Relaxed structures from a DFT study of COOH adsorbed on Rh(111) precovered with 9.9 F per nm²

They can include metastable forms and reference structures, such as a clean host or a free molecule. Learned potentials proposed many of the starting structures, and made any amorphous part.

A slab (CF10HO2Rh64), relaxed in rev-vdW-DF2 with the first 32 atoms held:
78
Lattice="10.7803 0 0 -5.3901 9.336 0 0 0 22.5" pbc="T T F"
Rh 0 1.556 6
Rh 2.695 1.556 6
Rh 5.39 1.556 6
Rh 8.085 1.556 6
Rh -1.347 3.89 6
Rh 1.347 3.89 6
Rh 4.043 3.89 6
Rh 6.738 3.89 6
Rh -2.695 6.224 6
Rh 0 6.224 6
Rh 2.695 6.224 6
Rh 5.39 6.224 6
Rh -4.043 8.558 6
Rh -1.348 8.558 6
Rh 1.348 8.558 6
Rh 4.043 8.558 6
Rh 1.347 0.778 8.2
Rh 4.043 0.778 8.2
Rh 6.738 0.778 8.2
Rh 9.433 0.778 8.2
Rh 0 3.112 8.2
Rh 2.695 3.112 8.2
Rh 5.39 3.112 8.2
Rh 8.085 3.112 8.2
Rh -1.347 5.446 8.2
Rh 1.347 5.446 8.2
Rh 4.043 5.446 8.2
Rh 6.738 5.446 8.2
Rh -2.695 7.78 8.2
Rh 0 7.78 8.2
Rh 2.695 7.78 8.2
Rh 5.39 7.78 8.2
Rh -1.346 2.331 10.339
Rh -4.049 7.012 10.34
Rh 0.007 0.019 10.417
Rh 2.688 0.017 10.353
Rh 4.028 2.323 10.361
Rh 6.746 2.33 10.373
Rh 1.325 2.354 10.425
Rh 2.693 4.645 10.395
Rh -2.674 4.669 10.37
Rh -0.003 4.672 10.397
Rh 5.401 4.676 10.402
Rh -1.356 7 10.379
Rh 1.331 7.01 10.408
Rh 4.037 7.002 10.424
Rh -0.019 9.318 10.386
Rh 2.694 9.334 10.429
Rh 0.012 1.543 12.546
Rh 8.033 1.538 12.523
Rh 2.678 1.557 12.532
Rh -1.354 3.917 12.531
Rh 6.724 3.87 12.482
Rh -2.685 6.216 12.497
Rh 2.681 6.217 12.533
Rh -0.038 6.259 12.529
Rh -4.017 8.572 12.511
Rh -1.369 8.582 12.531
Rh 5.356 1.56 12.575
Rh 4.084 3.842 12.562
Rh 1.43 3.936 12.598
Rh 5.352 6.219 12.561
Rh 3.991 8.492 12.578
Rh 1.285 8.587 12.581
F 9.495 0.707 14.085
F 7.954 3.028 14.104
F 0.008 3.178 14.063
F 6.803 5.522 14.083
F -2.697 8.155 14.129
F 2.192 5.18 14.22
F 4.763 7.384 14.216
F 2.427 1.541 14.438
F -0.403 6.191 14.407
C 5.106 2.191 14.464
O 4.559 3.321 14.563
F 1.225 8.781 14.565
H 5.957 0.63 15.182
O 5.496 1.509 15.478

A slab (CF10HO2Rh64), relaxed in rev-vdW-DF2 with the first 32 atoms held:
78
Lattice="10.7803 0 0 -5.3901 9.336 0 0 0 22.5" pbc="T T F"
Rh 0 1.556 6
Rh 2.695 1.556 6
Rh 5.39 1.556 6
Rh 8.085 1.556 6
Rh -1.347 3.89 6
Rh 1.347 3.89 6
Rh 4.043 3.89 6
Rh 6.738 3.89 6
Rh -2.695 6.224 6
Rh 0 6.224 6
Rh 2.695 6.224 6
Rh 5.39 6.224 6
Rh -4.043 8.558 6
Rh -1.348 8.558 6
Rh 1.348 8.558 6
Rh 4.043 8.558 6
Rh 1.347 0.778 8.2
Rh 4.043 0.778 8.2
Rh 6.738 0.778 8.2
Rh 9.433 0.778 8.2
Rh 0 3.112 8.2
Rh 2.695 3.112 8.2
Rh 5.39 3.112 8.2
Rh 8.085 3.112 8.2
Rh -1.347 5.446 8.2
Rh 1.347 5.446 8.2
Rh 4.043 5.446 8.2
Rh 6.738 5.446 8.2
Rh -2.695 7.78 8.2
Rh 0 7.78 8.2
Rh 2.695 7.78 8.2
Rh 5.39 7.78 8.2
Rh 2.699 0.023 10.347
Rh -1.337 2.323 10.335
Rh 6.741 2.334 10.347
Rh 5.381 4.677 10.34
Rh 8.098 0.008 10.415
Rh 1.365 2.348 10.376
Rh 4.055 2.351 10.421
Rh -0.007 4.649 10.412
Rh 2.694 4.683 10.44
Rh 8.071 4.659 10.368
Rh -1.364 6.983 10.379
Rh 1.352 7.007 10.431
Rh 4.052 7.019 10.428
Rh 6.713 7.001 10.364
Rh -5.368 9.329 10.375
Rh 0.008 9.328 10.435
Rh 5.388 1.511 12.55
Rh 2.687 1.57 12.53
Rh 8.122 1.581 12.508
Rh -1.348 3.854 12.531
Rh 4.009 3.88 12.538
Rh 6.74 3.889 12.469
Rh -2.689 6.197 12.496
Rh -0.063 6.193 12.537
Rh -4.013 8.579 12.514
Rh -1.393 8.558 12.522
Rh 0.009 1.534 12.557
Rh 1.307 3.859 12.582
Rh 2.631 6.235 12.57
Rh 5.42 6.275 12.575
Rh 1.295 8.534 12.618
Rh 4.104 8.607 12.602
F 5.442 3.142 14.055
F 3.972 5.43 14.085
F 6.819 5.818 14.139
F -2.71 8.3 14.149
F 6.163 0.472 14.211
F 8.479 2.915 14.175
F 2.185 7.467 14.202
F 2.873 1.637 14.435
F -0.406 6.208 14.421
C -0.261 0.98 14.464
F 1.161 3.767 14.555
O 4.493 9.229 14.583
H 0.637 2.521 15.17
O 0.153 1.652 15.469

A slab (CF10HO2Rh64), relaxed in rev-vdW-DF2 with the first 32 atoms held:
78
Lattice="10.7803 0 0 -5.3901 9.336 0 0 0 22.5" pbc="T T F"
Rh 0 1.556 6
Rh 2.695 1.556 6
Rh 5.39 1.556 6
Rh 8.085 1.556 6
Rh -1.347 3.89 6
Rh 1.347 3.89 6
Rh 4.043 3.89 6
Rh 6.738 3.89 6
Rh -2.695 6.224 6
Rh 0 6.224 6
Rh 2.695 6.224 6
Rh 5.39 6.224 6
Rh -4.043 8.558 6
Rh -1.348 8.558 6
Rh 1.348 8.558 6
Rh 4.043 8.558 6
Rh 1.347 0.778 8.2
Rh 4.043 0.778 8.2
Rh 6.738 0.778 8.2
Rh 9.433 0.778 8.2
Rh 0 3.112 8.2
Rh 2.695 3.112 8.2
Rh 5.39 3.112 8.2
Rh 8.085 3.112 8.2
Rh -1.347 5.446 8.2
Rh 1.347 5.446 8.2
Rh 4.043 5.446 8.2
Rh 6.738 5.446 8.2
Rh -2.695 7.78 8.2
Rh 0 7.78 8.2
Rh 2.695 7.78 8.2
Rh 5.39 7.78 8.2
Rh 6.729 2.335 10.329
Rh -1.35 7.004 10.335
Rh 2.712 0.003 10.381
Rh 5.374 0.007 10.403
Rh 1.368 2.336 10.383
Rh 4.045 2.33 10.389
Rh 9.427 2.333 10.377
Rh -0.002 4.664 10.414
Rh 2.702 4.661 10.43
Rh 5.391 4.671 10.39
Rh 8.067 4.67 10.379
Rh 1.349 7 10.421
Rh 4.048 7.003 10.422
Rh 6.741 6.987 10.385
Rh -5.359 9.317 10.372
Rh 2.696 9.332 10.406
Rh 8.113 1.547 12.491
Rh 2.691 1.556 12.549
Rh 5.369 1.559 12.535
Rh -1.315 3.847 12.514
Rh 4.019 3.901 12.54
Rh 6.728 3.908 12.527
Rh -2.716 6.212 12.514
Rh 0.026 6.194 12.529
Rh 1.402 8.541 12.534
Rh -4.044 8.558 12.508
Rh -1.371 8.583 12.547
Rh 0.005 1.519 12.56
Rh 1.342 3.853 12.576
Rh 2.709 6.218 12.56
Rh 5.396 6.226 12.558
Rh 4.085 8.578 12.593
F 6.739 0.754 14.083
F 8.134 3.101 14.092
F 5.198 3.223 14.114
F -1.408 5.487 14.072
F 0.004 7.782 14.065
F -2.878 8.046 14.133
C -0.34 0.967 14.461
F 2.827 1.51 14.459
F 1.089 3.757 14.547
F 5.582 6.186 14.454
F 2.633 6.313 14.459
O 4.423 9.213 14.58
H 0.524 2.532 15.164
O 0.026 1.671 15.465

A slab (CF10HO2Rh64), relaxed in rev-vdW-DF2 with the first 32 atoms held:
78
Lattice="10.7803 0 0 -5.3901 9.336 0 0 0 22.5" pbc="T T F"
Rh 0 1.556 6
Rh 2.695 1.556 6
Rh 5.39 1.556 6
Rh 8.085 1.556 6
Rh -1.347 3.89 6
Rh 1.347 3.89 6
Rh 4.043 3.89 6
Rh 6.738 3.89 6
Rh -2.695 6.224 6
Rh 0 6.224 6
Rh 2.695 6.224 6
Rh 5.39 6.224 6
Rh -4.043 8.558 6
Rh -1.348 8.558 6
Rh 1.348 8.558 6
Rh 4.043 8.558 6
Rh 1.347 0.778 8.2
Rh 4.043 0.778 8.2
Rh 6.738 0.778 8.2
Rh 9.433 0.778 8.2
Rh 0 3.112 8.2
Rh 2.695 3.112 8.2
Rh 5.39 3.112 8.2
Rh 8.085 3.112 8.2
Rh -1.347 5.446 8.2
Rh 1.347 5.446 8.2
Rh 4.043 5.446 8.2
Rh 6.738 5.446 8.2
Rh -2.695 7.78 8.2
Rh 0 7.78 8.2
Rh 2.695 7.78 8.2
Rh 5.39 7.78 8.2
Rh -0.006 0.025 10.362
Rh 8.073 0.004 10.411
Rh 1.328 2.345 10.423
Rh 4.016 2.31 10.366
Rh 6.734 2.329 10.372
Rh -1.355 2.351 10.357
Rh 2.695 4.644 10.399
Rh -2.679 4.66 10.362
Rh 0.004 4.675 10.355
Rh 5.395 4.661 10.402
Rh -4.029 6.997 10.359
Rh -1.361 7.01 10.388
Rh 1.331 7.011 10.413
Rh 4.043 6.997 10.435
Rh -2.712 9.333 10.409
Rh -0.023 9.323 10.382
Rh -0.004 1.527 12.533
Rh 2.661 1.535 12.545
Rh 8.014 1.549 12.531
Rh -1.344 3.899 12.501
Rh 6.722 3.853 12.502
Rh 5.361 6.193 12.529
Rh -2.697 6.255 12.535
Rh -0.004 6.263 12.515
Rh 3.985 8.525 12.53
Rh -4.054 8.553 12.515
Rh 5.338 1.561 12.567
Rh 4.059 3.847 12.579
Rh 1.411 3.92 12.574
Rh 2.698 6.22 12.55
Rh -1.371 8.569 12.552
Rh 1.313 8.576 12.58
F 9.431 0.701 14.074
F 7.773 2.929 14.15
F 0.034 3.144 14.064
F 6.679 5.489 14.086
F -1.197 5.672 14.113
F 5.57 7.89 14.115
F 2.018 5.338 14.237
F 2.358 1.489 14.438
C 5.05 2.158 14.465
F -1.497 8.456 14.455
O 4.504 3.289 14.57
F 1.304 8.786 14.553
H 5.888 0.593 15.181
O 5.426 1.465 15.473
